DFT results

r²SCAN run on S substituting for Si at the Σ3 (112)[1-10] symmetric tilt grain boundary in fluorite CoSi2, substituting for Si 1.0 Å from the boundary plane, one solute atom per 1.04 nm² (remark: not checked against measurements) finished: segregation energy from substitutional solution in the CoSi2 bulk (negative when the solute is bound) = -0.22 eV